DFT results

r2SCAN on r2SCAN+rVV10 geometries run on a-SiO2 (4.1 OH/nm²), adsorbed product of the step O-H* + AlCl3 → O-AlCl2* + HCl, surface concentration Γ = 0.69 nm⁻² (remark: one small patch, and a learned potential made the glass; the surface is metastable, as it has a lower form; the product may have lower forms) finished: shift of the vacuum level by the adsorbate (relative to the adsorbate-free surface) = 0.53 eV
r2SCAN+rVV10 run on tricarbonyl(1,3-cyclohexadiene)ruthenium adsorbed on 4H-SiC(0001), with one OH on each top Si atom, molecular adsorption, coverage 1.02 nm⁻² (remark: not checked against measurements; an idealized termination) finished: adsorption energy (negative if bound) = -0.62 eV
B2GP-PLYP-D3(BJ)//ωB97X-D3(BJ) run on the gas-phase dissociative ionization e⁻ + Ru(PhEt) → Ru⁺ + PhEt + 2 e⁻, PhEt: ethylbenzene (remark: not checked against measurements; an atom's spin-orbit lowering may be too small) finished: thermochemical threshold energy at 0 K = 9.30 eV
PBEsol run on interstitial boron at the (111) twin boundary in NiSi (MnP structure type), one segregated atom for every 1.14 nm² of boundary (remark: not checked against measurements; the cut leaves faces that lie above the crystal's plain ones) finished: Rice-Wang change in the work of separation per solute atom (negative if embrittling) (solute left where the cleavage finds it) = 0.96 eV
r2SCAN+rVV10 run on B2H6 on the fully Si–CH3 terminated Si(111) surface, molecular adsorption, coverage 0.87 nm⁻² finished: shortest nonbonded distance from adsorbate H to surface H = 2.36 Å, largest change in B-H bond length on adsorption = 0.003 Å
PBEsol run on β-Si3N4(0001) functionalized with NH2 at 6.0/nm² and NH at 6.0/nm², band of the antisymmetric C-H stretch of CH3 bonded to Si (4 modes per cell) at the reacting site after the step N-H* + SiMe2(NMe2)2 → N-SiMe2(NMe2)* + HNMe2, A_cell = 1.5 nm² (remark: not checked against measurements; the product may have lower forms) finished: infrared intensity (per cell, field normal to the surface) = 11 km/mol
r²SCAN run on amorphous In-Zn oxide (In:Zn = 5:1), In atom (bonded to 6 O; 3.13 Å from the defect) at interstitial H (charge +1; as a hydroxyl; nearest metals In at 2.6 Å, In at 2.7 Å, In at 2.7 Å, In at 2.8 Å and In at 3.0 Å) (remark: not checked against measurements; a learned potential made the glass; without the cell's charged background, about 0.2 eV higher per unit of positive charge; with the core hole its sign may differ) finished: initial-state In 1s binding-energy shift (relative to its element's mean in the defect-free film) = 0.17 eV, initial-state In 1s binding-energy shift (relative to the same atom without the defect) = 0.17 eV
ωB97M-V//ωB97X-D3(BJ) run on gas-phase dissociation SiH3(OMe)⁺ → SiH3⁺ + OCH3 (remark: not checked against measurements) finished: dissociation energy at 0 K = 2.57 eV
HSE06 run on bixbyite indium sesquioxide (Ia-3, no. 206), In-site Al, charge +1, spin 1/2, on the In site with 6 O at a mean 2.19 Å, about C2 symmetry, nucleus: In with 6 O at 2.13 to 2.25 Å, 4.21 Å from the atom with the most spin, mean of 2 alike finished: quadrupole coupling eQVzz/h of ¹¹⁵In = -103 MHz, field-gradient asymmetry η = 0.39, net spin on the atom (in its Voronoi cell) = 0.000 electrons
r2SCAN + transition-state theory run on interstitial H in amorphous Ga2O3, 180-atom sample no. 5 (remark: a learned potential made the glass; the activation energy is too high, to judge by measurements) finished: activation energy of the defect's diffusivity (charge +1, 100 to 400 °C) = 1.36 eV, log10 of the diffusivity's Arrhenius prefactor in cm²/s (charge +1, 100 to 400 °C) = -1.3
RPBE run on HBr adsorbed on the clean Mo(110) surface, molecular adsorption, coverage 0.89 nm⁻² (remark: the same calculation in r2SCAN+rVV10 missed its lab check; at best metastable, as a reacted form is lower in r2SCAN+rVV10) finished: adsorption energy (negative if bound) = 0.00 eV
optB88-vdW//r2SCAN+rVV10 run on a-TiO2 (4.1 OH/nm²), reaction O-[C5H13O2Si]* + Hf(NMe2)4 → O-Hf(NMe2)3* + [C5H13O2Si]NMe2 (Hf(NMe2)4 = tetrakis(dimethylamido)hafnium) at a full inhibitor layer of trimethoxy(propyl)silane (bound by Si(nPr)(OMe)3 + H* → SiC5H13O2* + CH4O; 2.0 per nm²), slab cell with a surface area of 1.46 nm² (remark: not checked against measurements; one patch of a glass that a learned potential made; the separated products may be too high) finished: reaction energy (from the separated reactants to the separated products) = -0.40 eV
binary-encounter-Bethe (BEB) theory on Hartree-Fock orbitals with an ωB97M-V threshold run on gaseous Ru(OH)2, name: dihydroxoruthenium (remark: not checked against measurements; Hartree-Fock's electronic state may differ from DFT's) finished: peak total electron-impact ionization cross section = 8.44 Å², electron energy at the peak of the ionization cross section = 90 eV
rev-vdW-DF2 run on the reaction Al(dmap)* → Al* + dmap* on Ni(111), dmap: 1-dimethylamino-2-propoxide (remark: DFT didn't follow the whole path) finished: Al-O distance in the transition state (breaking bond) = 2.46 Å, magnitude of the transition state's imaginary frequency (rigid slab) = 119 cm-1, net Bader charge on the adsorbate in the transition state = 0.37 e, zero-point correction to the forward barrier = -0.06 eV
HISS + transition-state theory with a kT/h prefactor run on Si dangling bond backed by two C and one N near the nitrided SiO2/4H-SiC(11-20) interface, 0.6 Å into the 4H-SiC from interface 2, total charge +1, reaction: Si-H → bare Si + H in a nearby bond (remark: one path at one site in one model; the bonds that change differ from those named; an end point may not be fully relaxed; the same calculation in HSE06 missed its lab check) finished: log10 of the zero-point-corrected reverse rate per second (at 125 °C) = 10.0, log10 of the zero-point-corrected reverse rate per second (at 400 °C) = 11.4
transition-state theory on HSE06-D3(BJ)//r2SCAN+rVV10 run on surface-fluorinated wurtzite ZnO(10-10), θ(F) = 11.9 nm⁻², ligand transfer F* + HCOOH → HCOO* + HF, which hands HCOO to a top Zn atom (originally bonded to 4 F and 1 O), A = 1.34 nm² per surface cell (remark: r2SCAN+rVV10 missed its lab check on barriers; a lower path may exist; the products lie above the transition state; the surface is metastable, as it has a lower form) finished: log10 of the rate of crossing the barrier in s⁻¹ (from the gas at 1 Torr, per free site, 250 °C) = 4.6, log10 of the rate of crossing the barrier in s⁻¹ (from the gas at 1 Torr, per free site, 350 °C) = 3.9, log10 of the rate constant of crossing the barrier in s⁻¹ (from the adsorbed state, 150 °C) = 6.3, log10 of the rate constant of crossing the barrier in s⁻¹ (from the adsorbed state, 250 °C) = 7.4, log10 of the rate constant of crossing the barrier in s⁻¹ (from the adsorbed state, 350 °C) = 8.2
PBE0-D3(BJ) run on gas-phase reaction PH2(SMe) → PH2 + SMe finished: P-S distance to the leaving ligand in the reactant = 2.095 Å, total Wiberg-Mayer bond order to the leaving ligand = 1.04, relaxed force constant of the bond that breaks = 235 N/m, Bader charge on the leaving ligand in the reactant = -0.36 e, electronic dissociation energy to unrelaxed fragments = 283 kJ/mol
transition-state theory with Eckart tunneling on ωB97M-V//ωB97X-D3(BJ) run on gas-phase protolysis Ru(C2H5)Cp(CO)2 + CH3CH(CH3)OH → Ru(CH3CH(CH3)O)Cp(CO)2 + C2H6 (remark: this method missed its lab check on rates) finished: log10 of the reaction probability per collision (100 °C, high-pressure limit) = -36.0, log10 of the reaction probability per collision (200 °C, high-pressure limit) = -29.9, log10 of the reaction probability per collision (300 °C, high-pressure limit) = -25.8, log10 of the reaction probability per collision (400 °C, high-pressure limit) = -23.0
r2SCAN ΔSCF on r2SCAN+rVV10 geometries run on clean Ru(0001) surface, surface Ru atom (bonded to 9 Ru, and to Si of the adsorbate; level with the adsorbate-free surface's top heavy atom; one of 2 alike) beside reacted SiH2 (split into SiH (on Ru) and H (on Ru)), surface concentration Γ = 0.99 nm⁻² (remark: its lab check passed, but had no case like this; other products may be lower) finished: core-level Ru 3d5/2 binding energy (from the Fermi level, calibrated to one measured line) = 279.60 eV, core-level Ru 3d5/2 binding-energy shift (relative to the substrate's own line) = -0.40 eV, initial-state part of the Ru 3d5/2 shift (relative to the substrate's own line) = -0.38 eV, final-state (screening) part of the Ru 3d5/2 shift (relative to the substrate's own line) = -0.02 eV
PBEsol run on monoclinic (P21/c) ZrO2 with Ge on 3.12% of the cation sites, stress-free, one quasi-random Zr31GeO64 cell (remark: not checked against measurements) finished: mean optical permittivity = 5.29
r2SCAN molecular dynamics run on clean Pt(111) surface, one impact of a neutral 6.8 eV Xe atom, angle to normal: 30°, impact parameters: 1.38 Å and 1.86 Å (two top-layer Pt atoms), slab temperature: 0 K, depth origin: topmost host atom, positive downward (remark: one trajectory, not a mean) finished: kinetic energy of the slab (at 1.3 fs) = 0.00 eV, kinetic energy of the slab (at 24 fs) = 0.00 eV, kinetic energy of the slab (at 44.4 fs) = 0.00 eV, kinetic energy of the slab (at 65 fs) = 0.01 eV, kinetic energy of the slab (at 87.6 fs) = 0.32 eV, kinetic energy of the slab (at 93.2 fs) = 0.70 eV
PW6B95-D3(BJ)//ωB97X-D3(BJ) run on gas-phase protolysis Cu(iPr-amd) + HI → CuI + HiPr-amd, HiPr-amd: N,N'-diisopropylacetamidine, iPr-amd: N,N'-diisopropylacetamidinate (remark: the same calculation in ωB97M-V missed its lab check on transition metals' reaction enthalpies) finished: reaction enthalpy at 298 K = -114.7 kJ/mol
HSE06 run on substitutional Al on an Ga site with added F near the amorphous Al2O3/amorphous InGaZnO4 interface, z = 6.3 Å into amorphous InGaZnO4, with z = 0 at interface 1 (remark: one site in one model; not checked against measurements) finished: binding energy (positive if bound) relative to interstitial F 6.3 Å into the amorphous InGaZnO4 (Fermi level at the VBM of amorphous InGaZnO4) = -2.37 eV, binding energy (positive if bound) relative to interstitial F 6.3 Å into the amorphous InGaZnO4 (Fermi level at mid-gap of amorphous InGaZnO4) = -0.49 eV
HSE06 on r2SCAN+rVV10 geometries run on Sn-substituted Pca2₁ Hf0.5Zr0.5O2, 6.25% of cation sites, all stresses relaxed to zero, one SQS model Hf15Zr15Sn2O64, homogeneous (not domain-wall) switching with polar and spacer layers swapped (remark: not checked against measurements; may be too low, as this method's own top may lie elsewhere; another path to the same state is lower) finished: switching barrier = 27.2 meV per formula unit